Calculated properties

Q: What does DFT-PBEsol give for NdFeNi4 (P-6m2) (at 4 GPa)?
A: The volume is 13.1 Å³/atom.